adsorbed RuH2(PF3)2 on Ru(0001); rev-vdW-DF2 (remark: a ligand is bound by another atom than usual); shortest Ru-Ru bond length at the adsorbate/surface interface: 2.48 angstrom; shortest P–Ru bond length between adsorbate and surface: 2.17 angstrom; shortest H–Ru bond length between adsorbate and surface: 1.75 angstrom; length of the Ru–F bond in the adsorbed state: 2.34 angstrom; longest intra-adsorbate F-P bond length: 1.66 angstrom; length of the Ru–P bond in the adsorbed state: 2.19 angstrom